Calculated properties

formula & space group & method & remark & alloy formation enthalpy from the P21/c parent compounds Pb$_2$O$_3$ and Sn$_2$O$_3$ [meV per atom] \\
\hline
O$_{12}$Pb$_3$Sn$_5$ & P1 & mBEEF & doubtful: it includes the strain energy of another functional's geometry & 62.41 \\